Calculated properties

r²SCAN run on Au₃InSb₂ in Cmcm, uniaxially strained by +2% along [100] (remark: doubtful: two programs disagree under PBEsol) finished: n at 193 nm = 1.002
r²SCAN run on Sr₃GeO in Pnma, under 6 GPa pressure finished: n at 193 nm = 1.285, optical constant k at λ = 193 nm = 1.381
PBEsol run on In3B3PSb5 in Pmm2 (remark: doubtful) finished: n at 193 nm = 0.608
TASK run on MgZnSiAl2 in I4mm (remark: doubtful) finished: n at 193 nm = 0.604
PBEsol run on ZnSiO3 in Cmcm finished: n at 193 nm = 2.244, optical constant k at λ = 193 nm = 0.323, directionally averaged long-wavelength refractive index = 2.048; vs lab value: ZnSiO3 (amorphous): refractive index = 1.65 (at 589 nm)
PBEsol run on InNbP₂O₈ in C2/m, under 3 GPa pressure finished: n at 193 nm = 1.242, optical constant k at λ = 193 nm = 1.112
revTPSS run on La5As4Bi in I4/mmm, -3% uniaxial strain along [110] (remark: doubtful) finished: n at 193 nm = 1.371
PBEsol run on Pd4Ag5 in C2/m (remark: doubtful: two programs disagree under PBEsol) finished: n at 193 nm = 0.923
PBEsol run on NiPt₃Si₈ in Pm-3m, (110) in-plane biaxial strain of +1.2% (remark: doubtful: two programs disagree under PBEsol) finished: n at 193 nm = 1.940
r2SCAN+rVV10 run on VPtS₃Se in Pm, keeping the SnPtS₃Se lattice finished: n at 193 nm = 1.320, optical constant k at λ = 193 nm = 1.286
r²SCAN run on corundum-type V2O3 in R-3c, +1% biaxial strain in the (11-20) plane finished: n at 193 nm = 2.676
DSH run on YLuH2O2S2 in Pm, +2.4% biaxial strain in the (001) plane (remark: doubtful) finished: n at 193 nm = 2.878
r²SCAN run on Cu₇Si₂ in P-3m1 (remark: doubtful: two programs disagree under PBEsol) finished: n at 193 nm = 1.620
PBEsol run on MgHg₅SeTe₅ in P3m1, uniaxially strained by -0.75% along [1-100] finished: n at 193 nm = 1.311, optical constant k at λ = 193 nm = 2.108
MS-PBEl run on Mo2Cu3 in P4/nmm finished: n at 193 nm = 1.088
r²SCAN run on BeMg₂Te₃ in Cmc2₁ (remark: doubtful) finished: n at 193 nm = 1.777
PBEsol run on Au5Sn in R32, +4.5% shear strain between [0001] and [1-100] (remark: doubtful: two programs disagree under PBEsol) finished: n at 193 nm = 1.584
PBEsol run on Au₂GeS₃ in Imm2 (remark: doubtful) finished: n at 193 nm = 2.063
r²SCAN run on CoPtCuAl5 in P4mm (remark: doubtful: two programs disagree under PBEsol) finished: n at 193 nm = 1.220
PBEsol run on Fr₂KInCl₆ in Fm-3m finished: n at 193 nm = 2.770, optical constant k at λ = 193 nm = 0.666, directionally averaged long-wavelength refractive index = 1.694, birefringence Δn (ne − no) = 0.000
PBEsol run on Sr2SH2 in I4/mmm finished: n at 193 nm = 1.572, optical constant k at λ = 193 nm = 1.994, directionally averaged long-wavelength refractive index = 2.204, birefringence Δn (ne − no) = 0.033
PBEsol run on CdHfF₆ in P4/mmm, (001) in-plane biaxial strain of -1.5% finished: n at 193 nm = 1.623, optical constant k at λ = 193 nm = 0.207
PBEsol run on Ag₃Sn₂Sb in P4/mmm finished: n at 193 nm = 0.715, optical constant k at λ = 193 nm = 1.943
PBEsol run on K₂BaPtO₄ in I-4m2 finished: n at 193 nm = 2.347, optical constant k at λ = 193 nm = 1.025
PBEsol run on Au₆Al in R-3 (remark: doubtful: two programs disagree under PBEsol) finished: n at 193 nm = 1.502
PBEsol run on NaAlS₂ in R3m finished: n at 193 nm = 2.413, optical constant k at λ = 193 nm = 1.744, directionally averaged long-wavelength refractive index = 2.256, birefringence Δn (ne − no) = -0.258
r²SCAN run on Au₆InSn in Cmmm (remark: doubtful: two programs disagree under PBEsol) finished: n at 193 nm = 1.184
r²SCAN run on thortveitite-type scandium pyrogermanate in C2/m, under 12 GPa pressure (remark: doubtful: two programs disagree under PBEsol) finished: n at 193 nm = 2.601; vs lab value: Sc2Ge2O7 (C2/m) at ambient pressure: refractive index = 1.847
r2SCAN+D3(BJ) run on In₃B₃N₄As₂ in Amm2, keeping the Ga₃B₃N₄As₂ lattice finished: n at 193 nm = 2.236, optical constant k at λ = 193 nm = 1.889
PBEsol run on V3C in Cmcm finished: n at 193 nm = 1.656
PBEsol run on Rb2KCu3P2 in R-3m finished: n at 193 nm = 1.310, optical constant k at λ = 193 nm = 1.456, directionally averaged long-wavelength refractive index = 2.652
PBEsol run on TaCu5 in P4/mmm (remark: doubtful: two programs disagree under PBEsol) finished: n at 193 nm = 1.373